Calculated properties

Within r2SCAN, substitutional titanium on the germanium site in tetragonal GeSe2 (I-42d, No. 122) (on 1 of 16 sublattice sites) is found to have a ΔE_sub of -2.0 eV.
Substitutional tin on the germanium site (5-fold site) in tetragonal LaCoGe3 (I4mm, No. 107) (on 1 of 15 sublattice sites) was studied in PBEsol, where its N(E) within ~0.4 eV of EF equals 0.396 states/eV per atom.
Substitutional tin on the indium site (12-fold site) in tetragonal YbCoIn5 (P4/mmm, No. 123) (on 1 of 20 sublattice sites) was studied in r2SCAN, where its a-axis length equals 4.533 Å, its lattice parameter c equals 7.472 Å, its ⟨dNN⟩ (dopant site, 12-fold coordination) equals 3.226 Å and its volumetric strain based on volume per atom equals 0.166 %.
Ge substituting for In in PtIn2 (Fm-3m) (1 in 16) was studied in mTASK, where its N(E) within ~0.4 eV of EF equals 0.371 states/eV per atom.
Within HSE06, tetragonal HfPtPd2 (I4/mmm, No. 139) is found to have a calculated Eg of 0.0 eV.
The (110) surface of tetragonal ScHf4Rh5 (P4/mmm, No. 123) (thickness t = 9.2 Å) was studied in r2SCAN, where its electron work function equals 4.1 eV.
Within r2SCAN, Sr2YS3 (P-3m1) is found to have a cell volume per atom of 25 Å3/atom.
A neutral hafnium interstitial in rhombohedral Hf5Ga2N3 (R-3m, No. 166) (40-atom supercell, referenced to the pure elements) was studied in r²SCAN+rVV10 (remark: doubtful: it includes the strain energy of another functional's geometry), where its defect formation enthalpy ΔHf equals 2.1 eV.
Within HSEsol, the (010) surface of Ni2Si (Pmmn) (5.6 Å film) is found to have an electron work function of 5.0 eV. As measured, Ni2Si (Pnma) has a work function of 4.94 eV.
Within r2SCAN, the (110) surface of orthorhombic PdZn5 (Amm2, No. 38) (thickness t = 3.5 Å) is found to have a calculated Eg of 0.0 eV.
Within PBEsol, Ag3AsSe4 (P-43m) is found to have a N(E) within ~0.4 eV of EF of 0.484 states/eV per atom.
tetragonal CaAuCuGe2 (I-4m2, No. 119) was studied in PET-OMAD-S (machine-learned potential), where its cell volume per atom equals 18 Å3/atom.